According to PBEsol, Cu₂HgPbSSe₃ in Cm (remark: without LO-TO splitting) has a highest Γ-point phonon frequency of 288 cm-1.
According to r²SCAN, YGaAlN3 in P63mc has a cell volume per atom of 13.2 Å³/atom.